First-principles data

With r2SCAN, we obtain for NbP3O9 [Cc] a hole mass (at 8° from c) of 5.3 m_e, a hole mass (at 8° from the normal to the bc plane) of 14 m_e and a hole mass (along b) of 18 m_e.
Calculations on AgBr5Pb2 [C2/c, #15] with r2SCAN+rVV10 yield a hole mass (along c) of 0.63 m_e and a hole mass (along b) of 0.74 m_e.
With r2SCAN+U, we obtain for La2CdCoO6 [R-3] a hole mass (in the ab plane) of 3.9 m_e and a hole mass (along c) of 2.9 m_e.
With r2SCAN, we obtain for In4O9Ra3 [R-3m, #166] a hole mass (in the ab plane) of 1.9 m_e and a hole mass (along c) of 13 m_e.
With r2SCAN+rVV10, we obtain for Se4SnZn2 [I-4, #82] a hole mass (in the ab plane) of 0.55 m_e and a hole mass (along c) of 0.73 m_e.
Calculations on β-BeLi2O4Si with r2SCAN yield a hole mass (at 5° from c) of 1.9 m_e, a hole mass (at 5° from the normal to the bc plane) of 5.3 m_e and a hole mass (along b) of 7.7 m_e.
With r2SCAN+rVV10, we obtain for C9H11CdClN6O [P-1, #2] a hole mass (at 10° from the normal to the ab plane) of 16 m_e and a hole mass (at 17° from a) of 43 m_e.
With r2SCAN+rVV10, we obtain for Br6K2Ra [P-1, #2] a hole mass (at 3° from a) of 1.6 m_e, a hole mass (at 18° from b) of 14 m_e and a hole mass (at 14° from the normal to the ab plane) of 38 m_e.
With r2SCAN+rVV10, we obtain for C16H14N4O [P2_1, #4] a hole mass (normal to the bc plane) of 15 m_e.
With r2SCAN, we obtain for NbO4Pu [C2/c, #15] a hole mass (at 8° from the normal to the bc plane) of 16 m_e.
Calculations on F6Pb2RbTl [Amm2, #38] with r2SCAN yield a hole mass (along c) of 0.93 m_e, a hole mass (along b) of 0.99 m_e and a hole mass (along a) of 1.4 m_e.
Calculations on C11H13N5O6 [P-1, #2] with r2SCAN+rVV10 yield a hole mass (at 8° from [110]) of 44 m_e.
Calculations on Al2Se4Zn [I-42m, #121] with r2SCAN yield a hole mass (in the ab plane) of 0.65 m_e and a hole mass (along c) of 1.3 m_e.
With r2SCAN, we obtain for F9Hg2Rb3 [P-3m1, #164] a hole mass (in the ab plane) of 1.9 m_e and a hole mass (along c) of 9.6 m_e.
With r2SCAN, we obtain for CaAg2GeS4 [I222] a hole mass (along c) of 0.30 m_e, a hole mass (along a) of 0.35 m_e and a hole mass (along b) of 1.3 m_e.
Calculations on MgNiO4Pd [Imma, #74] with r2SCAN+U yield a hole mass (along a) of 0.72 m_e and a hole mass (along b) of 35 m_e.
Calculations on C8H10MnN4O6 [P21/c] with r2SCAN+rVV10 yield a hole mass (along a) of 4.5 m_e.
With r2SCAN, we obtain for FrLiCm2O4 [Cmcm, #63] a hole mass (along a) of 2.6 m_e, a hole mass (along b) of 3.1 m_e and a hole mass (along c) of 28 m_e.
Calculations on Ag4P8Si [I4_1/a, #88] with r2SCAN yield a hole mass (in the ab plane) of 0.70 m_e and a hole mass (along c) of 1.1 m_e.
Calculations on PbFCl-type FISr with r2SCAN+rVV10 yield a hole mass (in the ab plane) of 0.93 m_e and a hole mass (along c) of 28 m_e.
Calculations on O5PPbSb [P-1, #2] with r2SCAN yield a hole mass (at 11° from [11−1]) of 0.89 m_e, a hole mass (at 22° from the normal to the ac plane) of 1.5 m_e and a hole mass (at 22° from the normal to the bc plane) of 4.7 m_e.
With r2SCAN, we obtain for AgPtTeO6 [C2/c] a hole mass (at 17° from [101]) of 1.6 m_e, a hole mass (along b) of 2.0 m_e and a hole mass (at 16° from [10−1]) of 2.4 m_e.
Calculations on F3KOTe [P4_2/n, #86] with r2SCAN yield a hole mass (in the ab plane) of 3.8 m_e.
With r2SCAN+rVV10, we obtain for Cs8CmO6 [P-1] a hole mass (at 19° from the normal to the ac plane) of 17 m_e and a hole mass (at 27° from [101]) of 41 m_e.
Calculations on Zn4OF6 [P63mc] with r2SCAN yield a hole mass (in the ab plane) of 4.4 m_e and a hole mass (along c) of 3.2 m_e.
With r2SCAN+rVV10, we obtain for CsInPo2 [I4/mcm, #140] a hole mass (in the ab plane) of 0.84 m_e and a hole mass (along c) of 0.90 m_e.
Calculations on AlH6LiNa2 [R-3, #148] with r2SCAN yield a hole mass (in the ab plane) of 0.95 m_e and a hole mass (along c) of 0.91 m_e.
Calculations on C8H2O3Br2 [P-1, #2] with r2SCAN+rVV10 yield a hole mass (at 15° from c) of 2.2 m_e, a hole mass (at 13° from a) of 4.8 m_e and a hole mass (at 13° from the normal to the ac plane) of 7.8 m_e.
Calculations on GeRb3S3 [C2/m, #12] with r2SCAN+rVV10 yield a hole mass (at 2° from the normal to the ab plane) of 1.1 m_e, a hole mass (along b) of 1.6 m_e and a hole mass (at 2° from a) of 6.2 m_e.
With r2SCAN+rVV10, we obtain for Cl2Hg2Sn [R-3m, #166] a hole mass (in the ab plane) of 1.5 m_e and a hole mass (along c) of 0.44 m_e.
Calculations on F6K2Np [Immm, #71] with r2SCAN yield a hole mass (along a) of 12 m_e.
Calculations on Cl6CsKPu [P-31c, #163] with r2SCAN+rVV10 yield a hole mass (in the ab plane) of 24 m_e and a hole mass (along c) of 19 m_e.